## a-HfO2 with an OH site density of 6.7 sites/nm², reaction O-H* + Hf(NO3)4 → O-Hf(NO3)3* + HNO3 at a full inhibitor layer of (dimethylamino)trimethylsilane (bound by SiMe3(NMe2) + H* → SiC3H9* + C2H7N; 2.5 per nm²), cell footprint 1.19 nm², gas pressure set to 10 Pa
transition-state theory on rev-vdW-DF2//r2SCAN+rVV10 results
remark: not checked against measurements; from a constrained structure, not a true saddle; one patch of a glass that a learned potential made; with estimated vibrations
log10 of the net rate per site in s⁻¹ at 150 °C, ignoring competing reactions: -13.1
log10 of the net rate per site in s⁻¹ at 250 °C, ignoring competing reactions: -11.3
log10 of the net rate per site in s⁻¹ at 350 °C, ignoring competing reactions: -10.1

## bare TiN(100), reaction [C3H4F3S]* + MoCl5 → Cl* + [C3H4F3S]MoCl4 at a full inhibitor layer of CF3C2H4SH (bound by CF3C2H4SH → C3H4SF3* + ½ H2; 5.6 per nm²), less one molecule per cell,, 1.78 nm² cell, gas at 10 Pa
transition-state theory on rev-vdW-DF2//r2SCAN+rVV10 results
remark: not checked against measurements; from a constrained structure, not a true saddle; in the adsorbed product the ligand only bridges to the surface; its electronic state is in doubt; other bonds change too; the top may be a constrained point on the way into the layer; with estimated vibrations
log10 of the net rate per site in s⁻¹ at 250 °C, ignoring competing reactions: -13.3
log10 of the net rate per site in s⁻¹ at 400 °C, ignoring competing reactions: -10.8
log10 of the net rate per site in s⁻¹ at 550 °C, ignoring competing reactions: -9.3

## amorphous SiO2 with 4.1 OH per nm², reaction O-H* + RuCpEt(CO)2 → O-Ru(C5H5)(CO)2* + C2H6 (RuCpEt(CO)2 = dicarbonyl(cyclopentadienyl)(ethyl)ruthenium) at a full inhibitor layer of bis(dimethylamino)dimethylsilane (bound by SiMe2(NMe2)2 + H* → SiC4H12N* + C2H7N; 2.1 per nm²), less one molecule per cell,, 1.45 nm² cell, gas at 10 Pa
transition-state theory on optB88-vdW//r2SCAN+rVV10 results
remark: not checked against measurements; one patch of a glass that a learned potential made; the reference layer relaxed to a lower form; the slab has a lower form; with estimated vibrations
log10 of the net rate per site in s⁻¹ at 150 °C, ignoring competing reactions: -10.9
log10 of the net rate per site in s⁻¹ at 250 °C, ignoring competing reactions: -9.1
log10 of the net rate per site in s⁻¹ at 350 °C, ignoring competing reactions: -7.8

## bare W(110), reaction [C4H9S]* + HfCpCl3 → Cl* + [C4H9S]Hf(C5H5)Cl2 (HfCpCl3 = trichloro(cyclopentadienyl)hafnium) at a full inhibitor layer of butanethiol (bound by BuSH → C4H9S* + ½ H2; 6.1 per nm²), 1.48 nm² cell, gas at 10 Pa
transition-state theory on optB88-vdW//r2SCAN+rVV10 results
remark: not checked against measurements; an inhibitor lifts off the surface, over an unknown barrier; from a constrained structure, not a true saddle; includes a rearrangement of the surface; the final products' energy is unknown; the top may be a constrained point on the way into the layer; with estimated vibrations
log10 of the net rate per site in s⁻¹ at 150 °C, ignoring competing reactions: -28.9
log10 of the net rate per site in s⁻¹ at 250 °C, ignoring competing reactions: -23.7
log10 of the net rate per site in s⁻¹ at 350 °C, ignoring competing reactions: -20.2

## amorphous WO3 with 4.1 OH per nm² (a model of tungsten's native oxide), carrying the product of Ru(PhEt)(Et-chd) → Ru(PhEt)* + Et-chd, reaction Ru(PhEt)* + H2 → RuH(PhEt)* + H* (with that H on an atom that held the fragment), cell footprint 1.46 nm², gas pressure set to 10 Pa
transition-state theory on r2SCAN+rVV10 results
remark: not checked against measurements; a lower path may exist; one patch of a glass that a learned potential made; the precursor's own reaction is doubtful; the product can fall back, so it assumes a further step that takes 1 s
log10 of the net rate per site in s⁻¹ at 150 °C, ignoring competing reactions: -9.6
log10 of the net rate per site in s⁻¹ at 250 °C, ignoring competing reactions: -9.9
log10 of the net rate per site in s⁻¹ at 350 °C, ignoring competing reactions: -10.0
log10 of the net rate per site in s⁻¹ at 450 °C, ignoring competing reactions: -10.2

## bare Ru(0001) slab, reaction Ru(tmm)(CO)3 → C7H5O3Ru* + H* (by C-H scission; Ru(tmm)(CO)3 = tricarbonyl(trimethylenemethane)ruthenium) at a full inhibitor layer of benzoic acid (bound by PhCOOH → C7H5O2* + ½ H2; 1.9 per nm²), cell footprint 1.57 nm², gas pressure set to 10 Pa
transition-state theory on optB88-vdW//r2SCAN+rVV10 results
remark: not checked against measurements; assumes that the H is carried off; the inhibitors move aside, over an unknown barrier; with estimated vibrations
log10 of the net rate per site in s⁻¹ at 150 °C, ignoring competing reactions: -16.6
log10 of the net rate per site in s⁻¹ at 250 °C, ignoring competing reactions: -13.7
log10 of the net rate per site in s⁻¹ at 350 °C, ignoring competing reactions: -11.7

## Si0.5Ge0.5(100)-(2×1):H (1 H per dimer atom), reaction Ge-H* + HfCp(NMe2)3 → Ge-Hf(C5H5)(NMe2)2* + HNMe2 (HfCp(NMe2)3 = (cyclopentadienyl)tris(dimethylamido)hafnium), cell footprint 1.22 nm², gas pressure set to 10 Pa
transition-state theory on HSE06-D3(BJ)//r2SCAN+rVV10 results
remark: r2SCAN+rVV10 missed its lab check on sticking probabilities; one random arrangement of the alloy
log10 of the net rate per site in s⁻¹ at 150 °C, ignoring competing reactions: 2.8
log10 of the net rate per site in s⁻¹ at 250 °C, ignoring competing reactions: 1.8
log10 of the net rate per site in s⁻¹ at 350 °C, ignoring competing reactions: 1.1
log10 of the net rate per site in s⁻¹ at 450 °C, ignoring competing reactions: 0.7

## bare Cu(111), reaction [C4H9S]* + SiH3(NSi2H6) → NSi2H6* + [C4H9S]SiH3 at a full inhibitor layer of butanethiol (bound by BuSH → C4H9S* + ½ H2; 6.1 per nm²), 1.48 nm² cell, gas at 10 Pa
transition-state theory on rev-vdW-DF2//r2SCAN+rVV10 results
remark: not checked against measurements; a surface atom is drawn up, over an unknown barrier; from a constrained structure, not a true saddle; the final products' energy is unknown; with estimated vibrations
log10 of the net rate per site in s⁻¹ at 150 °C, ignoring competing reactions: -57.8
log10 of the net rate per site in s⁻¹ at 250 °C, ignoring competing reactions: -47.2
log10 of the net rate per site in s⁻¹ at 350 °C, ignoring competing reactions: -39.9

## amorphous Al2O3 with 7.2 OH per nm², reaction [C6H6N]* + ZnEt2 → Et* + [C6H6N]ZnEt (ZnEt2 = diethylzinc) at a full inhibitor layer of aniline (bound by aniline + OH* → C6H6N* + H2O; 4.5 per nm²), 1.11 nm² cell, gas at 10 Pa
transition-state theory on ωB97M-V//r2SCAN+rVV10 results
remark: not checked against measurements; a higher saddle may lie on the way; one patch of a glass that a learned potential made; the slab has a lower form; with estimated vibrations
log10 of the net rate per site in s⁻¹ at 150 °C, ignoring competing reactions: -23.3
log10 of the net rate per site in s⁻¹ at 250 °C, ignoring competing reactions: -19.1
log10 of the net rate per site in s⁻¹ at 350 °C, ignoring competing reactions: -16.2

## Si(110) covered by a monolayer of hydrogen (one atom bound to each uppermost Si), reaction Si-H* + Hf(NEtMe)4 → Si-NEtMe* + HfH(NEtMe)3 (Hf(NEtMe)4 = tetrakis(ethylmethylamido)hafnium), cell footprint 1.25 nm², gas pressure set to 10 Pa
transition-state theory on ωB97M-V//r2SCAN+rVV10 results
remark: r2SCAN+rVV10 missed its lab check on sticking probabilities; crowded by its periodic images; from a constrained structure, not a true saddle; with estimated vibrations
log10 of the net rate per site in s⁻¹ at 150 °C, ignoring competing reactions: -9.2
log10 of the net rate per site in s⁻¹ at 250 °C, ignoring competing reactions: -8.0
log10 of the net rate per site in s⁻¹ at 350 °C, ignoring competing reactions: -7.2
log10 of the net rate per site in s⁻¹ at 450 °C, ignoring competing reactions: -6.5

## bare cubic-phase TaN(100) with a distortion, reaction Hf(NEtMe)4 → C12H31HfN4* + H* (by C-H scission, with the H going to the surface's N; Hf(NEtMe)4 = tetrakis(ethylmethylamido)hafnium), cell footprint 1.54 nm², gas pressure set to 10 Pa
transition-state theory on rev-vdW-DF2//r2SCAN+rVV10 results
remark: this method missed its lab check on sticking probabilities; a structure isn't fully relaxed; its electronic state is in doubt; the ideal slab's distortion is peculiar to this cell; with estimated vibrations
log10 of the net rate per site in s⁻¹ at 150 °C, ignoring competing reactions: 1.8
log10 of the net rate per site in s⁻¹ at 250 °C, ignoring competing reactions: 3.6
log10 of the net rate per site in s⁻¹ at 350 °C, ignoring competing reactions: 4.0
log10 of the net rate per site in s⁻¹ at 450 °C, ignoring competing reactions: 3.9

## bare Mo(110), reaction MoCl5 → MoCl4* + Cl* at a full inhibitor layer of butyltrihydroxysilane (bound by Si(nBu)(OH)3 → SiC4H11O3* + ½ H2; 5.2 per nm²), 1.54 nm² cell, gas at 10 Pa
transition-state theory on rev-vdW-DF2//r2SCAN+rVV10 results
remark: not checked against measurements; each molecule is taken to wait as the bound ion; from a constrained structure, not a true saddle; includes a rearrangement of the surface; other bonds change too; the adsorbed precursor is ionized, so this holds only at about one per cell; the inhibitors move aside, over an unknown barrier; the product can fall back, so it assumes a further step that takes 1 s; the reference layer relaxed to a lower form; the top may be a constrained point on the way into the layer; with estimated vibrations
log10 of the net rate per site in s⁻¹ at 250 °C, ignoring competing reactions: -23.1
log10 of the net rate per site in s⁻¹ at 400 °C, ignoring competing reactions: -19.8
log10 of the net rate per site in s⁻¹ at 550 °C, ignoring competing reactions: -18.7

## amorphous MoO3 slab with a surface OH density of 4.1 per nm², modeling the native oxide on molybdenum, reaction [C2H3O2]* + MoCl5 → Cl* + [C2H3O2]MoCl4* at a full inhibitor layer of acetic acid (bound by AcOH + OH* → C2H3O2* + H2O; 4.1 per nm²), less one molecule per cell,, cell footprint 1.46 nm², gas pressure set to 10 Pa
transition-state theory on rev-vdW-DF2//r2SCAN+rVV10 results
remark: not checked against measurements; a structure isn't fully relaxed; an unconfirmed saddle; one patch of a glass that a learned potential made; the product can fall back, so it assumes a further step that takes 1 s; the reference layer relaxed to a lower form; with estimated vibrations
log10 of the net rate per site in s⁻¹ at 250 °C, ignoring competing reactions: -8.2
log10 of the net rate per site in s⁻¹ at 400 °C, ignoring competing reactions: -9.4
log10 of the net rate per site in s⁻¹ at 550 °C, ignoring competing reactions: -10.1

## a-Ta2O5 with an OH site density of 4.7 sites/nm², reaction Mo(MeCp)(CO)2(NO) → Mo(MeCp)(CO)(NO)* + CO (Mo(MeCp)(CO)2(NO) = dicarbonyl(methylcyclopentadienyl)(nitrosyl)molybdenum), cell footprint 1.27 nm², gas pressure set to 10 Pa
transition-state theory on r2SCAN+rVV10 results
remark: this method missed its lab check on sticking probabilities; one patch of a glass that a learned potential made; other bonds change too; the slab has a lower form; with estimated vibrations
log10 of the net rate per site in s⁻¹ at 150 °C, ignoring competing reactions: -4.6
log10 of the net rate per site in s⁻¹ at 250 °C, ignoring competing reactions: -4.2
log10 of the net rate per site in s⁻¹ at 350 °C, ignoring competing reactions: -3.9
log10 of the net rate per site in s⁻¹ at 450 °C, ignoring competing reactions: -3.7

## hydroxylated hexagonal La2O3(0001), with 10.0 OH per nm², reaction MoO2Cl2 → MoO2Cl* + Cl* at a full inhibitor layer of aniline (bound by aniline + OH* → C6H6N* + H2O; 3.3 per nm²), less one molecule per cell,, 1.20 nm² cell, gas at 10 Pa
transition-state theory on optB88-vdW//r2SCAN+rVV10 results
remark: not checked against measurements; from a constrained structure, not a true saddle; the product can fall back, so it assumes a further step that takes 1 s; the slab has a lower form; the surface has many forms, and lower ones may exist; with estimated vibrations
log10 of the net rate per site in s⁻¹ at 250 °C, ignoring competing reactions: -1.0
log10 of the net rate per site in s⁻¹ at 400 °C, ignoring competing reactions: -3.6
log10 of the net rate per site in s⁻¹ at 550 °C, ignoring competing reactions: -5.6

## bare Co(0001) slab, reaction MoO2Cl2 → MoO2Cl2* (between the inhibitors) at a full inhibitor layer of butanal (bound by butanal → C4H7O* + ½ H2; 6.1 per nm²), less one molecule per cell,, cell footprint 1.47 nm², gas pressure set to 10 Pa
transition-state theory on optB88-vdW//r2SCAN+rVV10 results
remark: not checked against measurements; from a constrained structure, not a true saddle; the inhibitors move aside, over an unknown barrier; the product can fall back, so it assumes a further step that takes 1 s; the reference layer relaxed to a lower form; the top may be a constrained point on the way into the layer; with estimated vibrations
log10 of the net rate per site in s⁻¹ at 250 °C, ignoring competing reactions: -3.3
log10 of the net rate per site in s⁻¹ at 400 °C, ignoring competing reactions: -3.5
log10 of the net rate per site in s⁻¹ at 550 °C, ignoring competing reactions: -5.2